DFT results

Q: What does Meep, on r²SCAN+rVV10 with the gap of HSE06 give for Ru2ZnTe5 (space group Imm2)?
A: The 365 nm extinction ratio as a wire-grid polarizer is 48.5 dB and the wire-grid transmission for the passed polarisation at 365 nm is 60 %.

Task: estimate the Meep, on r²SCAN with the gap of HSE06 result for ullmannite-type IrSbSe (gap: HSE06, wavelength: 365, period: 100, width: 30, height: 150).
Answer: 365 nm extinction ratio as a wire-grid polarizer 50.7 dB and wire-grid transmission for the passed polarisation at 365 nm 53 %

Task: estimate the an index that was given by hand result for Ru4TiSc3 (space group Im-3m) (gap: HSE06, wavelength: 365, period: 100, width: 30, height: 150) (remark: with an index that was given by hand).
Answer: 365 nm extinction ratio as a wire-grid polarizer 49.4 dB, wire-grid transmission for the passed polarisation at 365 nm 60 %, film n at 365 nm 3.78 and thin-film extinction coefficient (k) at λ = 365 nm 2.36

Q: What does Meep, on r²SCAN give for Re3H (space group R-3c)?
A: The 365 nm extinction ratio as a wire-grid polarizer is 48.6 dB and the wire-grid transmission for the passed polarisation at 365 nm is 58 %.

Task: estimate the Meep, on r²SCAN with the gap of HSE06 result for Ir2RhVTaMgSb3 (space group Cm).
Answer: 365 nm extinction ratio as a wire-grid polarizer 56.8 dB and wire-grid transmission for the passed polarisation at 365 nm 59 %

Q: What does Meep, on r²SCAN+rVV10 with the gap of HSE06 give for AlMnSi (space group Fdd2) (remark: a lower bound)?
A: The 365 nm extinction ratio as a wire-grid polarizer is 67.6 dB.

Q: What does Meep, on r²SCAN give for half-Heusler RuZrTe (gap: own, wavelength: 365, period: 100, width: 30, height: 150)?
A: The 365 nm extinction ratio as a wire-grid polarizer is 51.5 dB and the wire-grid transmission for the passed polarisation at 365 nm is 59 %.

Task: estimate the Meep, on r²SCAN with the gap of HSE06 result for BiMg4CaSrSb3 (space group P21/m).
Answer: 365 nm extinction ratio as a wire-grid polarizer 50.8 dB and wire-grid transmission for the passed polarisation at 365 nm 60 %

Task: estimate the Meep, on r²SCAN result for epsilon-TaN (space group P-62m).
Answer: 365 nm extinction ratio as a wire-grid polarizer 39.5 dB and wire-grid transmission for the passed polarisation at 365 nm 62 %

Task: estimate the Meep, on r²SCAN+U with the gap of HSE06 result for Cu2La2O5 (space group Pbam).
Answer: 365 nm extinction ratio as a wire-grid polarizer 6.5 dB and wire-grid transmission for the passed polarisation at 365 nm 86 %

Q: What does Meep, on r²SCAN give for Ni2CoHf2MgSb3 (space group P3m1) (gap: own, wavelength: 365, period: 100, width: 30, height: 150)?
A: The 365 nm extinction ratio as a wire-grid polarizer is 46.4 dB and the wire-grid transmission for the passed polarisation at 365 nm is 61 %.

Q: What does Meep, on r²SCAN+rVV10 with the gap of HSE06 give for IrTe3 (space group P21/c)?
A: The 365 nm extinction ratio as a wire-grid polarizer is 39.0 dB and the wire-grid transmission for the passed polarisation at 365 nm is 63 %.